{"compound": "K6Si2O7", "space_group": "P21/c", "system": "+1.5% biaxial strain in the (100) plane", "method": "GGA-PBE", "average electron effective mass [m_e]": 0.47}
{"compound": "GeTiO₄", "space_group": "#216", "method": "GGA-PBE", "remark": "doubtful", "average electron effective mass [m_e]": 3.52}
{"compound": "cadmium mercury zinc telluride (CdHgZnTe₃)", "space_group": "#44", "method": "LDA", "remark": "doubtful: the gap is so narrow that the bands may be inverted", "average electron effective mass [m_e]": 0.02}
{"compound": "monoclinic LiYO₂", "space_group": "#14", "system": "+2.4% (001) biaxial strain, out-of-plane dimension fixed", "method": "GLLB-SC", "average electron effective mass [m_e]": 0.53}